First-principles data

r²SCAN run on amorphous In-Ga-Zn oxide (In:Ga:Zn = 2:1:3), O atom (neighbours Ga at 1.81 Å (which has 3 O), In at 2.12 Å (6 O), Ga at 2.12 Å (5 O); 5.46 Å from the defect) at an O vacancy holding one H (charge 0; as H on metal; the missing O was bonded to 1 In and 3 Zn; nearest metals Zn at 1.9 Å, Zn at 2.2 Å, In at 2.2 Å, Zn at 2.4 Å and Zn at 3.2 Å) (remark: not checked against measurements; a learned potential made the glass; it may ionize in a larger cell; this form is never the stable one in HSE06) finished: oxygen-17 isotropic hyperfine coupling (HFC) = -41.7 MHz, smallest-magnitude principal value of the ¹⁷O hyperfine tensor = -29.1 MHz, ¹⁷O hyperfine coupling A_yy (intermediate-magnitude principal value) = -29.7 MHz, principal ¹⁷O HFCC (largest in magnitude) = -66.2 MHz
r²SCAN run on amorphous-phase Ga2O3, O atom (neighbours Ga at 1.86 Å (which has 4 O), Ga at 1.89 Å (3 O), Ga at 1.90 Å (5 O); 2.91 Å from the defect) at an O vacancy holding one H (charge 0; as H on metal; the missing O was bonded to 3 Ga; nearest metals Ga at 1.7 Å, Ga at 1.8 Å, Ga at 1.9 Å, Ga at 3.3 Å and Ga at 3.3 Å) (remark: not checked against measurements; a learned potential made the glass; this form is never the stable one in HSE06) finished: oxygen-17 isotropic hyperfine coupling (HFC) = -52.6 MHz, smallest-magnitude principal value of the ¹⁷O hyperfine tensor = -43.2 MHz, ¹⁷O hyperfine coupling A_yy (intermediate-magnitude principal value) = -43.7 MHz, principal ¹⁷O HFCC (largest in magnitude) = -70.9 MHz
r²SCAN run on amorphous In-Ga-O with In:Ga = 2:1, O atom (neighbours In at 2.12 Å (which has 5 O), In at 2.19 Å (5 O), In at 2.27 Å (5 O), In at 2.45 Å (6 O); 3.26 Å from the defect) at an O vacancy (charge +1; the missing O was bonded to 4 In; nearest metals In at 2.1 Å, In at 2.2 Å, In at 2.3 Å, In at 2.7 Å and Ga at 3.6 Å) (remark: not checked against measurements; a learned potential made the glass; this form is never the stable one in HSE06) finished: oxygen-17 isotropic hyperfine coupling (HFC) = -56.3 MHz, smallest-magnitude principal value of the ¹⁷O hyperfine tensor = -42.3 MHz, ¹⁷O hyperfine coupling A_yy (intermediate-magnitude principal value) = -42.8 MHz, principal ¹⁷O HFCC (largest in magnitude) = -83.8 MHz
LAK on r2SCAN geometries run on amorphous In-Zn oxide (In:Zn = 1:5), O atom (neighbours Zn at 1.87 Å (which has 3 O), Zn at 1.93 Å (3 O), Zn at 2.00 Å (4 O); 3.11 Å from the defect) at an O vacancy (charge +1; the missing O was bonded to 4 Zn; nearest metals Zn at 1.9 Å, Zn at 1.9 Å, Zn at 2.0 Å, Zn at 2.1 Å and Zn at 3.5 Å) (remark: not checked against measurements; a learned potential made the glass; it may ionize in a larger cell; this form is never the stable one in HSE06) finished: oxygen-17 isotropic hyperfine coupling (HFC) = -60.0 MHz, smallest-magnitude principal value of the ¹⁷O hyperfine tensor = -49.8 MHz, ¹⁷O hyperfine coupling A_yy (intermediate-magnitude principal value) = -50.1 MHz, principal ¹⁷O HFCC (largest in magnitude) = -80.1 MHz
LAK on r2SCAN geometries run on amorphous In-Ga-Zn oxide (In:Ga:Zn = 1:1:2), O atom (neighbours Zn at 1.96 Å (which has 3 O), Zn at 2.02 Å (4 O), In at 2.19 Å (6 O), Ga at 2.23 Å (6 O), In at 2.37 Å (4 O); 3.15 Å from the defect) at an O vacancy holding one H (charge 0; as H on metal; the missing O was bonded to 2 Ga and 1 Zn; nearest metals In at 1.9 Å, Zn at 2.2 Å, Ga at 2.7 Å, In at 3.0 Å and Ga at 3.1 Å) (remark: not checked against measurements; a learned potential made the glass; it may ionize in a larger cell; this form is never the stable one in HSE06) finished: oxygen-17 isotropic hyperfine coupling (HFC) = -102 MHz, smallest-magnitude principal value of the ¹⁷O hyperfine tensor = -86.0 MHz, ¹⁷O hyperfine coupling A_yy (intermediate-magnitude principal value) = -86.0 MHz, principal ¹⁷O HFCC (largest in magnitude) = -134 MHz
LAK on r2SCAN geometries run on amorphous In-Ga-Zn oxide (In:Ga:Zn = 2:1:1), O atom (neighbours Ga at 1.84 Å (which has 3 O), In at 2.21 Å (6 O), In at 2.23 Å (5 O); 2.9 Å from the defect) at an O vacancy (charge +1; the missing O was bonded to 1 In, 1 Ga and 1 Zn; nearest metals Ga at 1.6 Å, In at 2.3 Å, Zn at 2.6 Å, Ga at 3.4 Å and Zn at 3.5 Å) (remark: not checked against measurements; a learned potential made the glass; this form is never the stable one in HSE06) finished: oxygen-17 isotropic hyperfine coupling (HFC) = -38.2 MHz, smallest-magnitude principal value of the ¹⁷O hyperfine tensor = -26.7 MHz, ¹⁷O hyperfine coupling A_yy (intermediate-magnitude principal value) = -27.2 MHz, principal ¹⁷O HFCC (largest in magnitude) = -60.7 MHz
LAK on r2SCAN geometries run on InGaZnO4 (amorphous, quench rate = 3 K/ps), O atom (neighbours Zn at 2.00 Å (which has 4 O), In at 2.24 Å (6 O), In at 2.25 Å (6 O), In at 2.26 Å (6 O); 2.58 Å from the defect) at interstitial H (charge 0; as H on metal; nearest metals Zn at 1.8 Å, Zn at 1.9 Å, In at 2.5 Å, Ga at 2.8 Å and Zn at 3.4 Å) (remark: a learned potential made the glass; the structure isn't a minimum in HSE06; this form is never the stable one in HSE06) finished: oxygen-17 isotropic hyperfine coupling (HFC) = -27.6 MHz, smallest-magnitude principal value of the ¹⁷O hyperfine tensor = -12.0 MHz, ¹⁷O hyperfine coupling A_yy (intermediate-magnitude principal value) = -12.3 MHz, principal ¹⁷O HFCC (largest in magnitude) = -58.4 MHz
r²SCAN run on amorphous In-Ga-Zn oxide (In:Ga:Zn = 2:1:2), O atom (neighbours Zn at 1.96 Å (which has 3 O), In at 2.16 Å (6 O), In at 2.16 Å (5 O), In at 2.31 Å (6 O); 3.15 Å from the defect) at an O vacancy (charge +1; the missing O was bonded to 1 In and 3 Zn; nearest metals Zn at 1.5 Å, Zn at 2.1 Å, In at 2.5 Å, Zn at 3.5 Å and Ga at 3.6 Å) (remark: not checked against measurements; a learned potential made the glass; it may ionize in a larger cell; this form is never the stable one in HSE06) finished: oxygen-17 isotropic hyperfine coupling (HFC) = -29.4 MHz, smallest-magnitude principal value of the ¹⁷O hyperfine tensor = -23.8 MHz, ¹⁷O hyperfine coupling A_yy (intermediate-magnitude principal value) = -24.0 MHz, principal ¹⁷O HFCC (largest in magnitude) = -40.5 MHz
HSE06 on r2SCAN geometries run on amorphous In-Ga-Zn-O (In:Ga:Zn = 4:2:3), O atom (neighbours Ga at 1.88 Å (which has 4 O), In at 2.19 Å (5 O), In at 2.33 Å (6 O), In at 2.41 Å (6 O); 2.99 Å from the defect) at an O vacancy (charge +1; the missing O was bonded to 1 In and 2 Ga; nearest metals Ga at 1.8 Å, In at 1.9 Å, Ga at 2.9 Å, In at 3.0 Å and Zn at 3.3 Å) (remark: not checked against measurements; a learned potential made the glass; this form is never the stable one in HSE06) finished: oxygen-17 isotropic hyperfine coupling (HFC) = -30.2 MHz, smallest-magnitude principal value of the ¹⁷O hyperfine tensor = -18.2 MHz, ¹⁷O hyperfine coupling A_yy (intermediate-magnitude principal value) = -18.3 MHz, principal ¹⁷O HFCC (largest in magnitude) = -54.0 MHz
r²SCAN run on amorphous In-Ga-Zn-O (In:Ga:Zn = 1:3:6), O atom (neighbours Zn at 1.90 Å (which has 3 O), Ga at 1.92 Å (4 O), Zn at 2.02 Å (4 O); 2.32 Å from the defect) at an O vacancy (charge +1; the missing O was bonded to 1 Ga and 3 Zn; nearest metals Ga at 1.6 Å, Zn at 2.0 Å, Zn at 2.0 Å, Zn at 2.6 Å and Zn at 3.5 Å) (remark: not checked against measurements; a learned potential made the glass; this form is never the stable one in HSE06) finished: oxygen-17 isotropic hyperfine coupling (HFC) = -49.3 MHz, smallest-magnitude principal value of the ¹⁷O hyperfine tensor = -38.5 MHz, ¹⁷O hyperfine coupling A_yy (intermediate-magnitude principal value) = -38.8 MHz, principal ¹⁷O HFCC (largest in magnitude) = -70.6 MHz
HSE06 on r2SCAN geometries run on amorphous Ga-Zn-O with Ga:Zn = 1:5, O atom (neighbours Zn at 1.91 Å (which has 4 O), Zn at 1.97 Å (4 O), Zn at 1.99 Å (4 O), Zn at 2.00 Å (4 O); 2.66 Å from the defect) at interstitial H (charge 0; as H on metal; nearest metals Zn at 1.8 Å, Zn at 1.8 Å, Zn at 2.6 Å, Zn at 2.7 Å and Zn at 3.1 Å) (remark: a learned potential made the glass; the structure isn't a minimum in HSE06; this form is never the stable one in HSE06) finished: oxygen-17 isotropic hyperfine coupling (HFC) = -14.2 MHz, smallest-magnitude principal value of the ¹⁷O hyperfine tensor = -1.5 MHz, ¹⁷O hyperfine coupling A_yy (intermediate-magnitude principal value) = -1.7 MHz, principal ¹⁷O HFCC (largest in magnitude) = -39.5 MHz
r²SCAN run on amorphous In-Ga-Zn-O (In:Ga:Zn = 1:3:2), O atom (neighbours Ga at 1.83 Å (which has 5 O), Ga at 1.83 Å (3 O), Zn at 1.90 Å (4 O); 2.94 Å from the defect) at an O vacancy (charge +1; the missing O was bonded to 3 Ga; nearest metals Ga at 1.7 Å, Ga at 1.8 Å, Ga at 1.9 Å, Zn at 3.5 Å and Zn at 3.5 Å) (remark: not checked against measurements; a learned potential made the glass; this form is never the stable one in HSE06) finished: oxygen-17 isotropic hyperfine coupling (HFC) = -49.9 MHz, smallest-magnitude principal value of the ¹⁷O hyperfine tensor = -39.4 MHz, ¹⁷O hyperfine coupling A_yy (intermediate-magnitude principal value) = -39.7 MHz, principal ¹⁷O HFCC (largest in magnitude) = -70.7 MHz
r²SCAN run on amorphous Ga-Zn-O with Ga:Zn = 5:1, O atom (neighbours Ga at 1.87 Å (which has 3 O), Ga at 1.89 Å (5 O), Ga at 1.89 Å (5 O); 2.86 Å from the defect) at an O vacancy holding one H (charge 0; as H on metal; the missing O was bonded to 2 Ga and 1 Zn; nearest metals Ga at 1.6 Å, Ga at 1.8 Å, Zn at 2.2 Å, Ga at 2.9 Å and Ga at 3.1 Å) (remark: not checked against measurements; a learned potential made the glass; it may ionize in a larger cell; this form is never the stable one in HSE06) finished: oxygen-17 isotropic hyperfine coupling (HFC) = -61.2 MHz, smallest-magnitude principal value of the ¹⁷O hyperfine tensor = -48.0 MHz, ¹⁷O hyperfine coupling A_yy (intermediate-magnitude principal value) = -48.4 MHz, principal ¹⁷O HFCC (largest in magnitude) = -87.2 MHz
LAK on r2SCAN geometries run on amorphous In-Ga-O with In:Ga = 1:5, O atom (neighbours Ga at 1.85 Å (which has 4 O), Ga at 1.88 Å (4 O), In at 2.12 Å (6 O); 2.48 Å from the defect) at an O vacancy (charge +1; the missing O was bonded to 1 In and 2 Ga; nearest metals In at 2.0 Å, Ga at 2.0 Å, Ga at 3.1 Å, Ga at 3.1 Å and Ga at 3.5 Å) (remark: not checked against measurements; a learned potential made the glass; this form is never the stable one in HSE06) finished: oxygen-17 isotropic hyperfine coupling (HFC) = -47.2 MHz, smallest-magnitude principal value of the ¹⁷O hyperfine tensor = -38.2 MHz, ¹⁷O hyperfine coupling A_yy (intermediate-magnitude principal value) = -38.3 MHz, principal ¹⁷O HFCC (largest in magnitude) = -65.2 MHz
r²SCAN run on amorphous In-Zn-O with In:Zn = 1:1, O atom (neighbours Zn at 1.93 Å (which has 5 O), Zn at 1.94 Å (4 O), In at 2.17 Å (5 O), In at 2.30 Å (4 O); 3.43 Å from the defect) at an O vacancy (charge +1; the missing O was bonded to 2 In and 1 Zn; nearest metals In at 2.0 Å, Zn at 2.1 Å, In at 2.3 Å, In at 3.1 Å and Zn at 3.8 Å) (remark: not checked against measurements; a learned potential made the glass; it may ionize in a larger cell; this form is never the stable one in HSE06) finished: oxygen-17 isotropic hyperfine coupling (HFC) = -51.4 MHz, smallest-magnitude principal value of the ¹⁷O hyperfine tensor = -42.9 MHz, ¹⁷O hyperfine coupling A_yy (intermediate-magnitude principal value) = -43.0 MHz, principal ¹⁷O HFCC (largest in magnitude) = -68.2 MHz
HSE06 on r2SCAN geometries run on amorphous Ga-Zn-O with Ga:Zn = 1:1, O atom (neighbours Ga at 1.84 Å (which has 4 O), Ga at 1.87 Å (4 O), Zn at 1.98 Å (3 O); 3.26 Å from the defect) at an O vacancy (charge +1; the missing O was bonded to 1 Ga and 2 Zn; nearest metals Zn at 1.6 Å, Zn at 2.0 Å, Ga at 2.8 Å, Ga at 3.2 Å and Ga at 3.4 Å) (remark: not checked against measurements; a learned potential made the glass; this form is never the stable one in HSE06) finished: oxygen-17 isotropic hyperfine coupling (HFC) = -42.6 MHz, smallest-magnitude principal value of the ¹⁷O hyperfine tensor = -34.9 MHz, ¹⁷O hyperfine coupling A_yy (intermediate-magnitude principal value) = -35.2 MHz, principal ¹⁷O HFCC (largest in magnitude) = -57.7 MHz
LAK on r2SCAN geometries run on amorphous In-Zn-O with In:Zn = 2:1, O atom (neighbours Zn at 1.93 Å (which has 4 O), Zn at 2.01 Å (4 O), In at 2.19 Å (6 O), In at 2.34 Å (6 O); 2.45 Å from the defect) at interstitial H (charge 0; as H on metal; nearest metals Zn at 1.7 Å, Zn at 2.4 Å, In at 2.8 Å, In at 3.1 Å and Zn at 3.2 Å) (remark: a learned potential made the glass; the structure isn't a minimum in HSE06; this form is never the stable one in HSE06) finished: oxygen-17 isotropic hyperfine coupling (HFC) = -40.0 MHz, smallest-magnitude principal value of the ¹⁷O hyperfine tensor = -26.8 MHz, ¹⁷O hyperfine coupling A_yy (intermediate-magnitude principal value) = -27.2 MHz, principal ¹⁷O HFCC (largest in magnitude) = -66.1 MHz
HSE06 on r2SCAN geometries run on amorphous In-Ga-Zn-O (In:Ga:Zn = 3:1:1), O atom (neighbours In at 2.11 Å (which has 6 O), In at 2.13 Å (4 O), In at 2.26 Å (5 O); 2.68 Å from the defect) at an O vacancy (charge +1; the missing O was bonded to 3 In; nearest metals In at 2.1 Å, In at 2.1 Å, In at 2.1 Å, Ga at 3.5 Å and In at 3.8 Å) (remark: not checked against measurements; a learned potential made the glass; this form is never the stable one in HSE06) finished: oxygen-17 isotropic hyperfine coupling (HFC) = -73.0 MHz, smallest-magnitude principal value of the ¹⁷O hyperfine tensor = -59.0 MHz, ¹⁷O hyperfine coupling A_yy (intermediate-magnitude principal value) = -60.0 MHz, principal ¹⁷O HFCC (largest in magnitude) = -102 MHz
HSE06 on r2SCAN geometries run on amorphous In-Ga-Zn oxide (In:Ga:Zn = 3:1:2), O atom (neighbours Zn at 1.84 Å (which has 3 O), Ga at 1.86 Å (3 O), Zn at 2.13 Å (4 O); 2.45 Å from the defect) at an O vacancy (charge +1; the missing O was bonded to 1 In, 1 Ga and 2 Zn; nearest metals Ga at 1.9 Å, Zn at 2.0 Å, Zn at 2.4 Å, In at 2.6 Å and In at 3.4 Å) (remark: not checked against measurements; a learned potential made the glass; this form is never the stable one in HSE06) finished: oxygen-17 isotropic hyperfine coupling (HFC) = -48.4 MHz, smallest-magnitude principal value of the ¹⁷O hyperfine tensor = -35.8 MHz, ¹⁷O hyperfine coupling A_yy (intermediate-magnitude principal value) = -36.6 MHz, principal ¹⁷O HFCC (largest in magnitude) = -72.9 MHz
r²SCAN run on amorphous Ga-Zn-O with Ga:Zn = 1:2, O atom (neighbours Ga at 1.93 Å (which has 4 O), Zn at 1.98 Å (4 O), Zn at 2.12 Å (5 O), Ga at 2.18 Å (5 O); H at 2.29 Å; 2.29 Å from the defect) at interstitial H (charge 0; as H on metal; nearest metals Zn at 1.7 Å, Ga at 1.9 Å, Ga at 2.7 Å, Zn at 2.9 Å and Ga at 2.9 Å) (remark: a learned potential made the glass; the structure isn't a minimum in HSE06; this form is never the stable one in HSE06) finished: oxygen-17 isotropic hyperfine coupling (HFC) = -47.0 MHz, smallest-magnitude principal value of the ¹⁷O hyperfine tensor = -13.0 MHz, ¹⁷O hyperfine coupling A_yy (intermediate-magnitude principal value) = -13.0 MHz, principal ¹⁷O HFCC (largest in magnitude) = -115 MHz
LAK on r2SCAN geometries run on amorphous In-Ga-Zn-O (In:Ga:Zn = 2:3:1), O atom (neighbours Zn at 1.95 Å (which has 4 O), In at 2.09 Å (4 O), In at 2.14 Å (5 O), In at 2.24 Å (7 O); 3.15 Å from the defect) at an O vacancy (charge +1; the missing O was bonded to 2 In, 1 Ga and 1 Zn; nearest metals Zn at 1.6 Å, In at 1.9 Å, In at 2.4 Å, Ga at 2.6 Å and Ga at 3.7 Å) (remark: not checked against measurements; a learned potential made the glass; it may ionize in a larger cell; this form is never the stable one in HSE06) finished: oxygen-17 isotropic hyperfine coupling (HFC) = -63.9 MHz, smallest-magnitude principal value of the ¹⁷O hyperfine tensor = -53.7 MHz, ¹⁷O hyperfine coupling A_yy (intermediate-magnitude principal value) = -54.1 MHz, principal ¹⁷O HFCC (largest in magnitude) = -83.9 MHz
r²SCAN run on amorphous In-Ga-Zn oxide (In:Ga:Zn = 1:4:1), O atom (neighbours Ga at 1.85 Å (which has 3 O), Ga at 1.85 Å (4 O), Ga at 1.92 Å (5 O); 2.95 Å from the defect) at an O vacancy (charge +1; the missing O was bonded to 1 In and 2 Ga; nearest metals Ga at 1.7 Å, Ga at 2.2 Å, In at 2.5 Å, Ga at 3.1 Å and Ga at 3.4 Å) (remark: not checked against measurements; a learned potential made the glass; this form is never the stable one in HSE06) finished: oxygen-17 isotropic hyperfine coupling (HFC) = -70.3 MHz, smallest-magnitude principal value of the ¹⁷O hyperfine tensor = -58.5 MHz, ¹⁷O hyperfine coupling A_yy (intermediate-magnitude principal value) = -58.9 MHz, principal ¹⁷O HFCC (largest in magnitude) = -93.5 MHz
r²SCAN run on amorphous In-Ga-O with In:Ga = 1:1, O atom (neighbours Ga at 1.87 Å (which has 4 O), In at 2.10 Å (6 O), In at 2.11 Å (6 O); H at 2.11 Å; 2.11 Å from the defect) at interstitial H (charge 0; as H on metal; nearest metals Ga at 1.9 Å, Ga at 2.5 Å, In at 2.7 Å, Ga at 2.7 Å and In at 2.7 Å) (remark: a learned potential made the glass; this form is never the stable one in HSE06) finished: oxygen-17 isotropic hyperfine coupling (HFC) = -39.0 MHz, smallest-magnitude principal value of the ¹⁷O hyperfine tensor = -9.0 MHz, ¹⁷O hyperfine coupling A_yy (intermediate-magnitude principal value) = -10.0 MHz, principal ¹⁷O HFCC (largest in magnitude) = -97.0 MHz
LAK on r2SCAN geometries run on amorphous In-Ga oxide (In:Ga = 1:2), O atom (neighbours Ga at 1.86 Å (which has 4 O), Ga at 1.86 Å (3 O), Ga at 1.95 Å (5 O); 2.84 Å from the defect) at an O vacancy (charge +1; the missing O was bonded to 3 Ga; nearest metals Ga at 1.9 Å, Ga at 2.0 Å, Ga at 2.5 Å, In at 3.2 Å and Ga at 3.3 Å) (remark: not checked against measurements; a learned potential made the glass; it may ionize in a larger cell; this form is never the stable one in HSE06) finished: oxygen-17 isotropic hyperfine coupling (HFC) = -63.8 MHz, smallest-magnitude principal value of the ¹⁷O hyperfine tensor = -56.1 MHz, ¹⁷O hyperfine coupling A_yy (intermediate-magnitude principal value) = -56.1 MHz, principal ¹⁷O HFCC (largest in magnitude) = -79.1 MHz
HSE06 on r2SCAN geometries run on amorphous In-Ga-Zn-O (In:Ga:Zn = 1:2:1), O atom (neighbours Ga at 1.92 Å (which has 4 O), In at 2.14 Å (4 O), In at 2.17 Å (6 O); 1.97 Å from the defect) at an O vacancy holding one H (charge 0; as H on metal; the missing O was bonded to 1 In and 2 Ga; nearest metals In at 1.7 Å, Ga at 1.8 Å, In at 2.7 Å, Ga at 2.8 Å and Ga at 3.3 Å) (remark: not checked against measurements; a learned potential made the glass; it may ionize in a larger cell; this form is never the stable one in HSE06) finished: oxygen-17 isotropic hyperfine coupling (HFC) = -71.0 MHz, smallest-magnitude principal value of the ¹⁷O hyperfine tensor = -54.0 MHz, ¹⁷O hyperfine coupling A_yy (intermediate-magnitude principal value) = -55.0 MHz, principal ¹⁷O HFCC (largest in magnitude) = -103 MHz
HSE06 on r2SCAN geometries run on amorphous In-Zn-O with In:Zn = 1:3, O atom (neighbours Zn at 1.96 Å (which has 3 O), Zn at 1.98 Å (4 O), Zn at 2.05 Å (4 O), Zn at 2.18 Å (4 O); 2.46 Å from the defect) at an O vacancy (charge +1; the missing O was bonded to 4 Zn; nearest metals Zn at 1.9 Å, Zn at 2.1 Å, Zn at 2.3 Å, Zn at 2.4 Å and Zn at 3.4 Å) (remark: not checked against measurements; a learned potential made the glass; the structure isn't a minimum in HSE06; it may ionize in a larger cell; this form is never the stable one in HSE06) finished: oxygen-17 isotropic hyperfine coupling (HFC) = -75.0 MHz, smallest-magnitude principal value of the ¹⁷O hyperfine tensor = -67.0 MHz, ¹⁷O hyperfine coupling A_yy (intermediate-magnitude principal value) = -67.7 MHz, principal ¹⁷O HFCC (largest in magnitude) = -90.2 MHz
HSE06 on r2SCAN geometries run on amorphous In-Ga-Zn-O (In:Ga:Zn = 5:1:6), O atom (neighbours Zn at 1.95 Å (which has 4 O), Zn at 1.98 Å (5 O), Zn at 2.03 Å (4 O), In at 2.17 Å (5 O); 2.93 Å from the defect) at an O vacancy (charge +1; the missing O was bonded to 1 In, 1 Ga and 2 Zn; nearest metals Ga at 1.6 Å, In at 2.1 Å, Zn at 2.2 Å, Zn at 2.9 Å and Zn at 2.9 Å) (remark: not checked against measurements; a learned potential made the glass; it may ionize in a larger cell; this form is never the stable one in HSE06) finished: oxygen-17 isotropic hyperfine coupling (HFC) = -55.3 MHz, smallest-magnitude principal value of the ¹⁷O hyperfine tensor = -41.3 MHz, ¹⁷O hyperfine coupling A_yy (intermediate-magnitude principal value) = -41.6 MHz, principal ¹⁷O HFCC (largest in magnitude) = -83.0 MHz